When a W atom (in C8H19N2OW; bonded to 2 N and O, and to 2 O of the surface) of the adsorbed product of the step O-W(NtBu)2(NMe2)* + H2O → O-W(NtBu)2(OH)* + HNMe2 (earlier: W(NtBu)2(NMe2)2 binds at O-H and loses NMe2 as HNMe2) on hydroxylated monoclinic HfO2(-111), with 2.3 terminal OH and 2.3 bridging OH per nm² (coverage 0.76 per nm²) is calculated with r2SCAN+rVV10 (remark: the product may have lower forms), the length of the shortest tungsten–nitrogen bond is 1.75 Å, the longest W–N bond is 1.88 Å, the bond length d(W-O) is 2.00 Å, the smallest r(W–O) to a substrate atom is 1.85 Å, the d_max(W–O_surf) is 2.12 Å and the height z (z = 0 at the top heavy atom of the adsorbate-free surface) is 0.7 Å.